{"compound": "GaV3O9", "space_group": "C2/c", "method": "r²SCAN", "electron density of states mass [m_e]": 5.3, "effective density of conduction states at 300 K [per cm³]": 3.1e+20, "distance to the next conduction band [eV]": 0.06, "hole mass [m_e]": 7.3, "hole density of states mass [m_e]": 8.0, "effective density of valence states at 300 K [per cm³]": 5.7e+20}
{"compound": "YScO3", "space_group": "P63cm", "method": "r²SCAN", "electron density of states mass [m_e]": 3.9, "effective density of conduction states at 300 K [per cm³]": 2e+20, "distance to the next conduction band [eV]": 0.00, "hole mass [m_e]": 2.4, "hole density of states mass [m_e]": 2.5, "effective density of valence states at 300 K [per cm³]": 9.7e+19}
{"compound": "Fe₂MnTlBr₈", "space_group": "Cm", "method": "r2SCAN+U+rVV10", "electron density of states mass [m_e]": 8.2, "effective density of conduction states at 300 K [per cm³]": 5.9e+20, "distance to the next conduction band of its spin [eV]": 0.09, "distance to the conduction bottom of the other spin [eV]": 2.44, "hole mass [m_e]": 7.2, "hole density of states mass [m_e]": 5.0}
{"compound": "defect chalcopyrite Al₂CdS₄", "space_group": "I4̄", "method": "r²SCAN", "electron density of states mass [m_e]": 0.29, "effective density of conduction states at 300 K [per cm³]": 4e+18, "distance to the next conduction band [eV]": 0.54, "hole mass [m_e]": 2.9, "hole density of states mass [m_e]": 8.6, "effective density of valence states at 300 K [per cm³]": 6.3e+20}